Calculated properties

MgAgAsO4 (space group Cmcm, #63) by r2SCAN (remark: doubtful) -> harmonic mean of the directional hole effective masses 2.345 m₀
NaSnCl3 (space group Cmc21) by r2SCAN+rVV10 -> harmonic mean of the directional hole effective masses 1.524 m₀
Ba4SbBr5 (space group Immm, #71) by EV93 -> harmonic mean of the directional hole effective masses 0.800 m₀
half-Heusler HfRhAs by PBEsol -> harmonic mean of the directional hole effective masses 0.233 m₀, shear modulus (VRH average) 60.75 GPa, E_VRH 162.5 GPa, second-order elastic constant C11 228.4 GPa, second-order elastic constant C12 136.0 GPa